First-principles data

According to PBEsol on rescaled r2SCAN geometries, boron trapped by the scandium vacancy in cubic ScAl (Pm3̄m) (4 Al and 3 Sc around the boron atom) (remark: not checked against measurements; a site further from the vacancy may bind it more) has a binding energy of interstitial boron to the vacancy excluding ZPE (positive for attraction) of -0.22 eV and an Eb(B–vacancy) for interstitial B (positive = bound, incl. r²SCAN ZPE) of -0.17 eV.

According to r2SCAN+rVV10 on rescaled r2SCAN geometries, B trapped at a vacancy of Ti in Ti2AlN (P63/mmc) (B next to 4 Al and 5 Ti, one Al atom moved from its own site to a site of Ti) (remark: not checked against measurements) has a binding energy of interstitial boron to the vacancy excluding ZPE (positive for attraction) of 0.34 eV and an Eb(B–vacancy) for interstitial B (positive = bound, incl. r²SCAN ZPE) of 0.37 eV.